First-principles data

trigonal intermetallic AuCuInSn$_3$ in P3m1, trigonal, neutral Au vacancy defect (Vac$_\text{Au}$) (next to 1 Au, 1 Cu and 6 Sn), 36-atom cell, from the pure elements by BEEF-vdW (remark: doubtful: it includes the strain energy of another functional's geometry) → ΔE$_f$ 0.32 eV
tetragonal calcium tungsten nitride (Ca$_3$W$_2$N$_6$) in I4/mmm, tetragonal, (101) face, 3.8 Å film by DFT-r2SCAN → ionization energy 4.80 eV
MgGeN2 in I-42d, (110) surface, 6.6 Å film by DFT-PBEsol → electron affinity 3.62 eV
rhombohedral zinc indium selenide (Zn$_3$In$_2$Se$_6$) in R3, rhombohedral, S on the Se site (S$_\text{Se}$) (site 1 of 4), 1 in 18 by WC (remark: doubtful: it includes the strain energy of another functional's geometry) → ΔE$_{sub}$ -0.18 eV
tetragonal intermetallic Nb$_6$VPt(100) in I4/mmm, tetragonal, 6.8 Å film by DFT-HSE06 → DOS within ~0.2 eV of E$_F$ 0.904 states/eV per atom
rhombohedral gallium aluminum oxide (GaAlO$_3$) in R3c, rhombohedral by DFT-HSE06 → mean atomic volume 9.0 Å3/atom
Ga8P5As3 in P3m1, neutral P-on-Ga antisite (site 3 of 8), 48-atom cell, from the pure elements by DFT (LDA) (remark: doubtful: it includes the strain energy of another functional's geometry) → ΔE$_f$ 2.38 eV
hexagonal intermetallic Hf$_3$Ir$_2$RhAl$_3$(10-10) in P-62m, hexagonal, 12.4 Å film by MS-PBEl → DOS within ~0.2 eV of E$_F$ 0.624 states/eV per atom
orthorhombic iridium(III) sulfide in Pbcn, orthorhombic by vdW-DF2 → calculated E$_{gap}$ 0.94 eV
Hg5S3Se2 in C2, (100) surface, 18.9 Å film by DFT-HSE06 → electron affinity 5.13 eV
tetragonal K$_2$TiBrCl$_5$ in I4mm, tetragonal by DFT-PBEsol → mean atomic volume 26.6 Å3/atom
monoclinic intermetallic Ti$_8$Al$_3$ in C2/m, monoclinic, neutral Ti vacancy defect (Vac$_\text{Ti}$) (site 1 of 4), 33-atom cell, Al-rich by TM (remark: doubtful: it includes the strain energy of another functional's geometry) → ΔE$_f$ 2.10 eV